hybrid DFT (HSE06) gives Ba3GeO5 [P-43m] an average electron effective mass of 0.40 m0.

DFT (LDA) predicts that TiSi₂C₃ [Imm2] has an average electron effective mass of 0.39 m0.

HSE06+D3(BJ) predicts that ZrTiO₄Br₄ [C2] (remark: doubtful) has an average electron effective mass of 4.38 m0.

DFT (r2SCAN) predicts that Cd₃Mg₃S₄Te₂ [P3m1] has an average electron effective mass of 0.20 m0.